compound; symmetry; theory; remark; result
V2O3F3; P1; r2SCAN+U; -; "shear modulus 46.9 GPa; Young's modulus 95.2 GPa; Poisson ratio 0.02; ρ 3.46 g cm⁻³; bulk modulus −V(∂P/∂V) 25.9 GPa; universal elastic anisotropy (AU) 2.0"
monoclinic Zn5Au3; C2/m; r2SCAN; -; "free-carrier plasma energy without interband screening 5.32 eV; minimum unscreened plasma energy over polarizations 5.16 eV; lowest plasmon frequency 11.56 eV; plasmonic figure of merit −ε′/ε″ at 633 nm 0.63; αs (opaque sample) 26 %; VLT (10 nm film) 12 %"
monoclinic NpDy2K2Se6; C2/m; r2SCAN+rVV10; 4f levels left out; "E_above_hull 22 meV/atom; ρ 5.44 g cm⁻³; total magnetic moment without the 4f contribution 0.00 μB per formula unit"
spinel CdY2Se4; -; r2SCAN+rVV10; -; "electric field gradient Vzz at Y 0.43 ×10²¹ V/m²; asymmetry parameter of the electric field gradient at Y 0.00; electric field gradient Vzz at Cd 0.00 ×10²¹ V/m²; electric field gradient Vzz at Se 12.8 ×10²¹ V/m²; asymmetry parameter of the electric field gradient at Se 0.00"